{"compound": "aq. reaction producing HBr + SiH(OH)(SiH3)2 from H2O + SiHBr(SiH3)2", "system": "in pure water, 1 M undissociated molecules, continuum solvation only", "method": "ωB97M-V/C-PCM//B3LYP-D4", "remark": "checked against only a few measurements", "reaction free energy at 25 °C [kJ/mol]": 12.8}
{"compound": "aq. reaction producing CH3COOH + Si(OH)3(OSiH3) from CH3C(O)OOH + Si(OH)3(SiH3)", "system": "in pure water, 1 M undissociated molecules, continuum solvation only", "method": "r2SCAN-D4/SMD//B3LYP-D4", "remark": "checked against only a few measurements", "reaction free energy at 25 °C [kJ/mol]": -530.3}
{"compound": "the aqueous reaction H3PO4 + H9N3O2Si3 (SMILES O[Si]1(O)N[SiH2]N[SiH2]N1) → Si(OH)2(OP(O)(OH)2)(NHSiH2NHSiH2NH2)", "system": "undissociated molecules at 1 mol/L in pure water, no explicit solvent", "method": "DLPNO-CCSD(T)/CBS//B3LYP-D4 plus ωB97M-V/SMD solvation", "remark": "checked against only a few measurements", "reaction free energy at 25 °C [kJ/mol]": -55.0}
{"compound": "aq. reaction producing CH3COOH + Si(OH)4 from CH3C(O)OOH + SiH(OH)3", "system": "in pure water, 1 M undissociated molecules, continuum solvation only", "method": "r2SCAN-D4/SMD//B3LYP-D4", "remark": "checked against only a few measurements", "reaction free energy at 25 °C [kJ/mol]": -438.6}
{"compound": "reaction in water with HF and Si(NH2)3(NHSi(OH)3) as reactants and SiF(NH2)3 and Si(OH)3(NH2) as products", "system": "in pure water, 1 M undissociated molecules, continuum solvation only", "method": "DLPNO-CCSD(T)/CBS//B3LYP-D4 plus ωB97M-V/SMD solvation", "remark": "checked against only a few measurements; the continuum hydrates HF too weakly", "reaction free energy at 25 °C [kJ/mol]": -83.1}
{"compound": "aq. reaction producing Si(CH3)3(OOH) + SiH3(OH) from Si(CH3)3(OSiH3) + H2O2", "system": "in pure water, 1 M undissociated molecules, continuum solvation only", "method": "LC-ωPBE-D3(BJ)/SMD//B3LYP-D4", "remark": "checked against only a few measurements", "reaction free energy at 25 °C [kJ/mol]": 24.7}
{"compound": "aqueous reaction HOOCCOOH + Hf(OH)3(OHf(OH)3) → Hf(OH)3(OC(O)(C(O)(OH))) + Hf(OH)4", "system": "in pure water, 1 M undissociated molecules, continuum solvation only", "method": "r2SCAN-D4/SMD//B3LYP-D4", "remark": "checked against only a few measurements", "reaction free energy at 25 °C [kJ/mol]": -1.6}
{"compound": "reaction in water from reactants Si(NH2)(OSiH3)2(NHSiH3) and H3PO4 to products SiH3(NH2) and Si(NH2)(OSiH3)2(OP(O)(OH)2)", "system": "in pure water, 1 M undissociated molecules, continuum solvation only", "method": "DLPNO-CCSD(T)/CBS//B3LYP-D4 plus ωB97M-V/SMD solvation", "remark": "checked against only a few measurements", "reaction free energy at 25 °C [kJ/mol]": -40.7}
{"compound": "reaction in water from reactants H3PO4 and Si(OH)3(NHSiH3) to products SiH3(NH2) and Si(OH)3(OP(O)(OH)2)", "system": "in pure water, 1 M undissociated molecules, continuum solvation only", "method": "r2SCAN-D4/SMD//B3LYP-D4", "remark": "checked against only a few measurements", "reaction free energy at 25 °C [kJ/mol]": -32.0}
{"compound": "aq. reaction producing SiF2(NH2)(SiH3) + SiH4 from SiF2(SiH3)2 + NH3", "system": "in pure water, 1 M undissociated molecules, continuum solvation only", "method": "PBE0-D3(BJ)/SMD//B3LYP-D4", "remark": "checked against only a few measurements", "reaction free energy at 25 °C [kJ/mol]": -76.0}
{"compound": "aqueous reaction HF + H14N6Si4 (SMILES N[Si]1(N)N[SiH2]N[SiH2]N[SiH2]N1) → SiF(NH2)2(NHSiH2NHSiH2NHSiH2NH2)", "system": "in pure water, 1 M undissociated molecules, continuum solvation only", "method": "ωB97M-V/C-PCM//B3LYP-D4", "remark": "checked against only a few measurements", "reaction free energy at 25 °C [kJ/mol]": -56.1}
{"compound": "reaction in water from reactants Si(NH2)3(NHSiH3) and H2SO4 to products SiH3(NH2) and Si(NH2)3(OS(O)2(OH))", "system": "in pure water, 1 M undissociated molecules, continuum solvation only", "method": "DLPNO-CCSD(T)/CBS//B3LYP-D4 plus ωB97M-V/SMD solvation", "remark": "checked against only a few measurements", "reaction free energy at 25 °C [kJ/mol]": -116.5}
{"compound": "aq. reaction producing CH3COOH + SiH2(OH)(OSnH3) from CH3C(O)OOH + SiH2(OH)(SnH3)", "system": "in pure water, 1 M undissociated molecules, continuum solvation only", "method": "r2SCAN-D4/SMD//B3LYP-D4", "remark": "checked against only a few measurements", "reaction free energy at 25 °C [kJ/mol]": -444.3}
{"compound": "the aqueous reaction SiF(SiH3)3 + H2O → SiF(OH)(SiH3)2 + SiH4", "system": "undissociated molecules at 1 mol/L in pure water, no explicit solvent", "method": "DLPNO-CCSD(T)/CBS//B3LYP-D4 plus ωB97M-V/SMD solvation", "remark": "checked against only a few measurements", "reaction free energy at 25 °C [kJ/mol]": -95.5}
{"compound": "the aqueous reaction NH2OH + SiF2(OH)(OSiH3) → SiF2(OH)(ONH2) + SiH3(OH)", "system": "undissociated molecules at 1 mol/L in pure water, no explicit solvent", "method": "DLPNO-CCSD(T)/CBS//B3LYP-D4 plus ωB97M-V/SMD solvation", "remark": "checked against only a few measurements", "reaction free energy at 25 °C [kJ/mol]": 21.5}
{"compound": "the aqueous reaction HF + Si(OH)(NH2)2(OSiH3) → SiF(OH)(NH2)2 + SiH3(OH)", "system": "undissociated molecules at 1 mol/L in pure water, no explicit solvent", "method": "ωB97M-V/C-PCM//B3LYP-D4", "remark": "checked against only a few measurements", "reaction free energy at 25 °C [kJ/mol]": -33.5}
{"compound": "aq. reaction producing CH3COOH + Si(OH)3(SiH3) from CH3C(O)OOH + SiH(OH)2(SiH3)", "system": "in pure water, 1 M undissociated molecules, continuum solvation only", "method": "ωB97M-V/C-PCM//B3LYP-D4", "remark": "checked against only a few measurements", "reaction free energy at 25 °C [kJ/mol]": -447.5}
{"compound": "the aqueous reaction HCl + Si(OH)3(OHf(OH)3) → Si(OH)4 + HfCl(OH)3", "system": "undissociated molecules at 1 mol/L in pure water, no explicit solvent", "method": "LC-ωPBE-D3(BJ)/SMD//B3LYP-D4", "remark": "checked against only a few measurements", "reaction free energy at 25 °C [kJ/mol]": -23.2}
{"compound": "aqueous reaction H2O + Ga(OH)2(OGa(OH)2(H2O))(H2O) → Ga(OH)3(H2O) + Ga(OH)3(H2O)", "system": "in pure water, 1 M undissociated molecules, continuum solvation only", "method": "ωB97M-V/C-PCM//B3LYP-D4", "remark": "checked against only a few measurements", "reaction free energy at 25 °C [kJ/mol]": 45.7}
{"compound": "aq. reaction producing NH3 + HfCl(OH)3 from HCl + Hf(OH)3(NH2)", "system": "in pure water, 1 M undissociated molecules, continuum solvation only", "method": "r2SCAN-D4/SMD//B3LYP-D4", "remark": "checked against only a few measurements", "reaction free energy at 25 °C [kJ/mol]": -119.3}
{"compound": "aq. reaction producing SiFCl(OSiH3)2 + SiH3(OH) from HCl + SiF(OSiH3)3", "system": "in pure water, 1 M undissociated molecules, continuum solvation only", "method": "ωB97M-V/C-PCM//B3LYP-D4", "remark": "checked against only a few measurements", "reaction free energy at 25 °C [kJ/mol]": 28.6}
{"compound": "the aqueous reaction Cl2 + SiH2(SiH3)2 → SiH3Cl + SiH2Cl(SiH3)", "system": "undissociated molecules at 1 mol/L in pure water, no explicit solvent", "method": "ωB97M-V/C-PCM//B3LYP-D4", "remark": "checked against only a few measurements", "reaction free energy at 25 °C [kJ/mol]": -352.6}
{"compound": "aq. reaction producing AlCl(OH)2(H2O) + SbH3 from HCl + Al(OH)2(SbH2)(H2O)", "system": "in pure water, 1 M undissociated molecules, continuum solvation only", "method": "ωB97M-V/SMD//B3LYP-D4", "remark": "checked against only a few measurements", "reaction free energy at 25 °C [kJ/mol]": -124.6, "change in electronic energy on reaction [kJ/mol]": -121.9}
{"compound": "aqueous reaction H7FO12Si8 (SMILES F[Si]12O[SiH]3O[SiH]4O[SiH]5O[SiH](O3)O[SiH](O[SiH](O5)O[SiH](O4)O1)O2) + H3PO4 → H10FO16PSi8 (SMILES O=P(O)(O)O[Si]1(F)O[SiH]2O[SiH]3O[SiH](O)O[SiH]4O[SiH](O3)O[SiH](O2)O[SiH](O4)O1)", "system": "in pure water, 1 M undissociated molecules, continuum solvation only", "method": "ωB97M-V/SMD//B3LYP-D4", "remark": "checked against only a few measurements", "reaction free energy at 25 °C [kJ/mol]": 30.1, "change in electronic energy on reaction [kJ/mol]": -22.7}